Pb₄ZnS₃Se₂ (space group I4/mmm, tetragonal) by PET-OMAD-S (machine-learned potential) -> shear modulus (Hill average) 12.40 GPa, Young's modulus (Hill average) 33.50 GPa, elastic constant C11 71.94 GPa, elastic constant C12 41.72 GPa, elastic constant C13 7.37 GPa, elastic constant C33 81.27 GPa
Sc₂Y₆CN (space group P4/mmm, tetragonal), on the lattice of Y6Ga2CN by r²SCAN -> density of states within about 0.2 eV of the Fermi level 1.241 states/eV per atom
Ga4B3N6P (space group R3m) by GGA-PBEsol -> calculated band gap 0.80 eV
Lu₂YAs₃ (space group I4/mmm, tetragonal) by WC -> density of states within about 0.2 eV of the Fermi level 0.109 states/eV per atom
Mo₂LaSi₂C (space group P4/mmm, tetragonal) by r²SCAN+rVV10 -> calculated band gap 0.00 eV
NiAu₆V (space group P4/mmm, tetragonal) by AM05 (remark: doubtful: it includes the strain energy of another functional's geometry) -> energy of formation 0.09 eV/atom
MAX-phase GaTi₂N, +1.6% uniaxial strain along [1-100] by HSE -> volume 12.9 Å³/atom
VMo₃Te₈ (space group Imm2, orthorhombic) by r²SCAN+rVV10 -> energy of formation -0.30 eV/atom